amorphous SiO2 with 4.1 OH/nm², reaction O-H* + Mo(MeCp)(CO)2(NO) → O-Mo(CO)2(NO)* + MeCpH (Mo(MeCp)(CO)2(NO) = dicarbonyl(methylcyclopentadienyl)(nitrosyl)molybdenum) at a full inhibitor layer of bis(dimethylamino)dimethylsilane (bound by SiMe2(NMe2)2 + H* → SiC4H12N* + C2H7N; 2.1 per nm²), 1.45 nm² supercell, gas pressure 10 Pa
functional: transition-state theory on r2SCAN+rVV10
remark: not checked against measurements; from a constrained structure, not a true saddle; one patch of a glass that a learned potential made; the slab has a lower form; with estimated vibrations
Arrhenius activation energy of the reaction from the adsorbed state at 250 °C: 1.74 eV
log10(A / s⁻¹) for the reaction from the adsorbed state at 250 °C: 12.8
log k (base 10, k in s⁻¹) for the surface reaction from the adsorbed state at 250 °C: -3.9
decadic logarithm of the reverse reaction rate constant, k in s⁻¹, at 250 °C: 4.1
log10 γ (γ = reaction probability per collision) at 250 °C: -15.5

clean TiN (100) facet, reaction Ru(EtCp)2 → C14H17Ru* + H* (by C-H scission, on the surface's metal atoms; Ru(EtCp)2 = bis(ethylcyclopentadienyl)ruthenium) at a full inhibitor layer of 1-octanethiol (bound by OctSH → C8H17S* + ½ H2; 5.6 per nm²), 1.78 nm² supercell, gas pressure 10 Pa
functional: transition-state theory on optB88-vdW//r2SCAN+rVV10
remark: not checked against measurements; from a constrained structure, not a true saddle; its electronic state is in doubt; with estimated vibrations
Arrhenius activation energy of the reaction from the adsorbed state at 250 °C: 7.00 eV
log k (base 10, k in s⁻¹) for the surface reaction from the adsorbed state at 250 °C: -53.9

bare Ru(0001), reaction C5H9O2* + H2O → tBuCOOH + OH* at a full inhibitor layer of pivalic acid (bound by tBuCOOH → C5H9O2* + ½ H2; 3.8 per nm²), 1.57 nm² cell, gas at 10 Pa
functional: transition-state theory on optB88-vdW//r2SCAN+rVV10
remark: r2SCAN+rVV10 missed its lab check on layers' densities and losses; with estimated vibrations
Arrhenius activation energy of the reaction from the adsorbed state at 250 °C: 0.71 eV
log k (base 10, k in s⁻¹) for the surface reaction from the adsorbed state at 250 °C: 6.1
Ea,des of the gaseous product at 250 °C (Arrhenius): 1.08 eV
log10[k_des(product) (s⁻¹)] at 250 °C: 9.1
log10 γ (γ = reaction probability per collision) at 250 °C: -7.4

amorphous HfO2 with 6.7 OH/nm², reaction O-H* + Hf(NMe2)4 → O-Hf(NMe2)3* + HNMe2 (Hf(NMe2)4 = tetrakis(dimethylamido)hafnium) at a full inhibitor layer of pyrrole (bound by pyrrole + OH* → C4H4N* + H2O; 3.3 per nm²), less one molecule per cell,, 1.19 nm² supercell, gas pressure 10 Pa
functional: transition-state theory on rev-vdW-DF2//r2SCAN+rVV10
remark: not checked against measurements; one patch of a glass that a learned potential made; the top may be a constrained point on the way into the layer; with estimated vibrations
Arrhenius activation energy of the reaction from the adsorbed state at 250 °C: 0.24 eV
log k (base 10, k in s⁻¹) for the surface reaction from the adsorbed state at 250 °C: 6.7
decadic logarithm of the reverse reaction rate constant, k in s⁻¹, at 250 °C: 2.6
log10 γ (γ = reaction probability per collision) at 250 °C: -4.7

bare copper(111), reaction Ru(tmm)(CO)3 → Ru(CO)3* + tmm* (Ru(tmm)(CO)3 = tricarbonyl(trimethylenemethane)ruthenium) at a full inhibitor layer of 1,3-diisopropylimidazol-2-ylidene (bound by IiPr → IiPr*; 1.3 per nm²), 1.48 nm² supercell, gas pressure 10 Pa
functional: transition-state theory on r2SCAN+rVV10
remark: not checked against measurements; from a constrained structure, not a true saddle; the top may be a constrained point on the way into the layer; with estimated vibrations
Arrhenius activation energy of the reaction from the adsorbed state at 250 °C: 1.17 eV
log10(A / s⁻¹) for the reaction from the adsorbed state at 250 °C: 12.1
log k (base 10, k in s⁻¹) for the surface reaction from the adsorbed state at 250 °C: 0.8
decadic logarithm of the reverse reaction rate constant, k in s⁻¹, at 250 °C: -2.7
log10 γ (γ = reaction probability per collision) at 250 °C: -13.2

bare tungsten(110), reaction [C2H5O]* + HfI4 → I* + [C2H5O]HfI3 at a full inhibitor layer of ethanol (bound by EtOH → C2H5O* + ½ H2; 6.7 per nm²), 1.48 nm² supercell, gas pressure 10 Pa
functional: transition-state theory on rev-vdW-DF2//r2SCAN+rVV10
remark: not checked against measurements; a lower path may exist; from a constrained structure, not a true saddle; the top may be a constrained point on the way into the layer; with estimated vibrations
Arrhenius activation energy of the reaction from the adsorbed state at 250 °C: 1.24 eV
log k (base 10, k in s⁻¹) for the surface reaction from the adsorbed state at 250 °C: 0.2
decadic logarithm of the reverse reaction rate constant, k in s⁻¹, at 250 °C: -0.1
log10 γ (γ = reaction probability per collision) at 250 °C: -13.6

clean CoSi2(111) whose top three atomic planes are Si, Co and Si, in that order, reaction HfCl4 → HfCl3* + Cl* at a full inhibitor layer of aniline (bound by aniline → C6H6N* + H*; 3.6 per nm²), 1.10 nm² supercell, gas pressure 10 Pa
functional: transition-state theory on rev-vdW-DF2//r2SCAN+rVV10
remark: not checked against measurements; from a constrained structure, not a true saddle; the top may be a constrained point on the way into the layer; with estimated vibrations
Arrhenius activation energy of the reaction from the adsorbed state at 250 °C: 1.32 eV
log k (base 10, k in s⁻¹) for the surface reaction from the adsorbed state at 250 °C: 0.4
decadic logarithm of the reverse reaction rate constant, k in s⁻¹, at 250 °C: 6.6
lg(rf / s⁻¹) per site, reverse reaction excluded, T = 250 °C: -8.6

amorphous Al2O3 with 7.2 OH per nm², carrying the product of O-H* + MoCp2H2 → O-MoH2(C5H5)* + CpH, reaction MoH2(C5H5)* + H2 → MoH3(C5H5)* + H* (with that H on an atom that held the fragment), 1.11 nm² supercell, gas pressure 10 Pa
functional: transition-state theory on HSE06-D3(BJ)//r2SCAN+rVV10
remark: not checked against measurements; one patch of a glass that a learned potential made; the slab has a lower form
Arrhenius activation energy of the reaction from the adsorbed state at 250 °C: 1.03 eV
log k (base 10, k in s⁻¹) for the surface reaction from the adsorbed state at 250 °C: 0.3
decadic logarithm of the reverse reaction rate constant, k in s⁻¹, at 250 °C: 8.7
lg(rf / s⁻¹) per site, reverse reaction excluded, T = 250 °C: -6.9